Within r2SCAN meta-GGA, the (110) surface of PtGa4 (Ccce) (5.0 Å film) is found to have a calculated band-gap energy of 0.00 eV.